When the surface reaction HCOOH* → HCO* + OH* on Ir(211) precovered with 1.6 (Cp)/nm² (A = 1.82 nm²) is calculated with harmonic transition-state theory on RPBE//rev-vdW-DF2 (remark: any barrier to entering the layer is left out), the log10(s_r) at 300 °C, with s_r the reactive sticking coefficient without blocking by the layer is -7.6. When the reaction SiH2I2* → SiH2I* + I* on Si-terminated CoSi2(111) precovered with 2.7 Me-amd per nm² (1.49 nm² cell, Me-amd: N,N'-dimethylacetamidinate) is calculated with r²SCAN+rVV10//rev-vdW-DF2 (remark: the same calculation in rev-vdW-DF2 missed its lab check on clean surfaces' barriers; the layer has a lower arrangement that the search missed; the barrier may be too low, as DFT didn't follow the whole path), the activation energy (E_a) relative to the adsorbed reactant state is 0.17 eV and the transition-state energy relative to the gas-phase reactant is -0.54 eV. When polar orthorhombic (Pca21) HfO2 with Ti on 6.25% of the cation sites ((111) film at -2% biaxial strain, one quasi-random Hf30Ti2O64 cell) is calculated with r²SCAN+rVV10, the average anion off-centering along the polar direction, relative to the fluorite sites is 0.301 Å. We ran PBEsol with a finer k-mesh on r²SCAN+rVV10 geometries on a ferroelectric Pca2_1 ZrO2(111) film sandwiched between Ru(0001) electrodes under short-circuit conditions (6 cation planes thick, hcp Ru strained to fit the film, abrupt single-domain model, polarization counted from cubic fluorite, with 1/2 O added and 1/2 H added for each outermost cation at its top interface, polarized toward the top interface) (remark: not checked against measurements; includes any change in the interface's reconstruction) and found that its energy of OH addition to the stoichiometric interface with respect to O2 and H2 at 0 K, uncorrected is -3.30 eV per OH added. When zinc blende ZnO with Li on 8.33% of the cation sites and B on 8.33% of the cation sites (stress-free, one quasi-random Zn40Li4B4O48 cell) is calculated with r²SCAN (remark: not checked against measurements), the a is 4.465 Å. When a Br atom (in Br3Ti; bonded to Ti, and to Ru of the surface) of reacted TiBr4 (split into Br3Ti (on O and Ru) and Br (on Ru)) on Ru(0001), with a quarter layer of O in hcp hollows (2×2) (coverage 0.99 per nm²) is calculated with r²SCAN on r²SCAN+rVV10 geometries (remark: other products may be lower), the ground-state Bader charge of Br is -0.45 e, the final-state Bader charge of Br, including the core-hole charge is 0.04 e and the extra electrons in the adsorbate's Bader volumes with the core hole relative to the ground state (overestimate of charge transfer) is 0.64. When a ferroelectric Pca2_1 HfO2(001) film sandwiched between W(110) electrodes under short-circuit conditions (8 cation planes thick, bcc W strained to fit the film, abrupt single-domain model, polarization counted from cubic fluorite, with 1/2 O removed for each outermost cation at its top interface, at the bottom electrode) is calculated with PBEsol on r²SCAN+rVV10 geometries (remark: the same calculation in r2SCAN+rVV10 missed its lab check; includes any change in the interface's bonding), the Φ_n(P away from electrode) − Φ_n(P toward electrode) is -0.61 eV. We ran TASK on an As vacancy near the HfO2/In-terminated InAs(001) interface (at 1.9 Å into InAs off interface 1, the cation-terminated InAs (001) upper face bordering HfO2, with bonds to 4 In) (remark: one site in one model; includes a wider rearrangement of the stack; not converged with the cell's size; the same calculation in HSE06 missed its lab check) and found that its effective correlation energy U_eff at charge state 0 is -0.23 eV, its effective correlation energy U_eff at charge state -1 is 0.57 eV, its effective correlation energy U_eff at charge state -2 is -0.16 eV and its effective correlation energy U_eff at charge state -3 is 1.15 eV.